With rev-vdW-DF2 with spin-orbit coupling, we obtain for a 5-layer stack of MoS2 in AbA BcB CbC BaB AbA stacking (atomic planes listed from the bottom, A/B/C for anions and a/b/c for cations) (remark: not checked against measurements) a change in average atomic-site electrostatic potential from layer 1 to layer 2 (numbered from the bottom up) of -53.0 mV, a change in average atomic-site electrostatic potential from layer 2 to layer 3 (numbered from the bottom up) of -1.2 mV, a change in average atomic-site electrostatic potential from layer 3 to layer 4 (numbered from the bottom up) of -61.8 mV and a change in average atomic-site electrostatic potential from layer 4 to layer 5 (numbered from the bottom up) of -10.2 mV.

With HSE06 on r²SCAN+rVV10 geometries, we obtain for 4-layer WS2 with AbA BcB CaC AbA stacking (atomic planes listed from the bottom, A/B/C for anions and a/b/c for cations) (remark: not checked against measurements) a change in average atomic-site electrostatic potential from layer 1 to layer 2 (numbered from the bottom up) of -41.8 mV, a change in average atomic-site electrostatic potential from layer 2 to layer 3 (numbered from the bottom up) of -49.1 mV and a change in average atomic-site electrostatic potential from layer 3 to layer 4 (numbered from the bottom up) of -54.1 mV.

With optB86b-vdW, we obtain for a 5-layer stack of BN in Ab Ca Ab Ba Ab stacking (sites lettered from the bottom, anions in capitals) (remark: not checked against measurements) a change in average atomic-site electrostatic potential from layer 1 to layer 2 (numbered from the bottom up) of -112.6 mV, a change in average atomic-site electrostatic potential from layer 2 to layer 3 (numbered from the bottom up) of 139.7 mV, a change in average atomic-site electrostatic potential from layer 3 to layer 4 (numbered from the bottom up) of 3.7 mV and a change in average atomic-site electrostatic potential from layer 4 to layer 5 (numbered from the bottom up) of -23.8 mV.

With r²SCAN+rVV10, we obtain for a 5-layer stack of WSe2 in AbA CaC BcB CaC AcA stacking (atomic planes listed from the bottom, A/B/C for anions and a/b/c for cations) (remark: not checked against measurements) a change in average atomic-site electrostatic potential from layer 1 to layer 2 (numbered from the bottom up) of 54.5 mV, a Δne transferred upwards from layer 1 to layer 2 of -1.49 ×10¹² cm⁻², a change in average atomic-site electrostatic potential from layer 2 to layer 3 (numbered from the bottom up) of 47.9 mV, a Δne transferred upwards from layer 2 to layer 3 of -1.46 ×10¹² cm⁻², a change in average atomic-site electrostatic potential from layer 3 to layer 4 (numbered from the bottom up) of -47.4 mV and a Δne transferred upwards from layer 3 to layer 4 of 1.46 ×10¹² cm⁻².

With LDA, we obtain for a 3-layer stack of MoSi2N4 in AbBcBbA BcCaCcB CbBaBbC stacking (atomic planes listed from the bottom, A/B/C for anions and a/b/c for cations) (remark: not checked against measurements) a change in average atomic-site electrostatic potential from layer 1 to layer 2 (numbered from the bottom up) of 137.7 mV and a change in average atomic-site electrostatic potential from layer 2 to layer 3 (numbered from the bottom up) of -0.8 mV.

With rev-vdW-DF2 with spin-orbit coupling, we obtain for 3-layer MoSe2 with AbA CaC AcA stacking (atomic planes listed from the bottom, A/B/C for anions and a/b/c for cations) (remark: not checked against measurements) a change in average atomic-site electrostatic potential from layer 1 to layer 2 (numbered from the bottom up) of 61.2 mV and a change in average atomic-site electrostatic potential from layer 2 to layer 3 (numbered from the bottom up) of -8.9 mV.

Calculations on a 4-layer stack of InSe in AbbA BccB CbbC AccA stacking (sites lettered from the bottom, anions in capitals) with optB86b-vdW (remark: not checked against measurements) yield a change in average atomic-site electrostatic potential from layer 1 to layer 2 (numbered from the bottom up) of 7.5 mV, a change in average atomic-site electrostatic potential from layer 2 to layer 3 (numbered from the bottom up) of 0.0 mV and a change in average atomic-site electrostatic potential from layer 3 to layer 4 (numbered from the bottom up) of -7.5 mV.

Calculations on a 4-layer stack of H-MoTe2 in AbA BcB CbC AcA stacking (atomic planes listed from the bottom, A/B/C for anions and a/b/c for cations) with LDA (remark: not checked against measurements) yield a change in average atomic-site electrostatic potential from layer 1 to layer 2 (numbered from the bottom up) of -51.2 mV, a change in average atomic-site electrostatic potential from layer 2 to layer 3 (numbered from the bottom up) of 0.0 mV and a change in average atomic-site electrostatic potential from layer 3 to layer 4 (numbered from the bottom up) of 51.2 mV.